Calculated properties

cubic Ca3O4Sr in No. 221; PBEsol+D3; G_Hill: 76.35 GPa; Young's modulus E in the Hill approximation: 186.4 GPa; elastic stiffness coefficient c11: 230.0 GPa; elastic stiffness coefficient c12: 51.68 GPa; elastic stiffness coefficient c44: 68.83 GPa
Sr2SnTe5 in Cm; r2SCAN (remark: doubtful); crystal density: 5.316 g/cm³; length of lattice vector b: 11.62 Å; mean distance between the strontium site and the 8 closest atoms: 3.618 Å
SrB2S4 in R-3, +2% biaxial strain in the (0001) plane; HSE06; (0001) out-of-plane strain: -1.446 %
tetragonal NiRhV2 in No. 123; PET-OMat-S (machine-learned potential); G_Hill: 81.84 GPa; Young's modulus E in the Hill approximation: 216.3 GPa; elastic stiffness coefficient c11: 358.7 GPa; elastic stiffness coefficient c12: 78.70 GPa; elastic stiffness coefficient c13: 162.0 GPa; elastic stiffness coefficient c33: 295.1 GPa